Computed values

When the gas-phase dissociative electron attachment e⁻ + HfI(NMe2) → HfI + NMe2⁻ is calculated with B2GP-PLYP-D3(BJ)//ωB97X-D3(BJ) (remark: not checked against measurements; spin-contaminated), the reaction threshold energy from thermochemistry at 0 K is 3.85 eV.
We ran r²SCAN-D4//ωB97X-D3(BJ) on dissociative electron capture by IrH yielding Ir⁻ + H in the gas phase (remark: not checked against measurements) and found that its reaction threshold energy from thermochemistry at 0 K is 1.54 eV.